Calculated properties

Ca4Fe3TaO12 (space group P-1, triclinic)
functional: r²SCAN+U
average volume per atom: 11.2 Å3/atom

calcium yttrium aluminate (space group I4mm, tetragonal)
functional: G₀W₀@r²SCAN
offset of the lowest direct bandgap above the fundamental bandgap in one-shot GW before excitonic corrections: 0.62 eV

Ti2Mn2CuAl (space group C2/m, monoclinic)
functional: r2SCAN
formation enthalpy: -0.24 eV atom⁻¹

plumbous fluoride (space group P-62m, hexagonal)
functional: r²SCAN+rVV10
calculated band gap Eg: 3.55 eV
expt.: PbF2 (cubic, Fm-3m): band gap 5.0 eV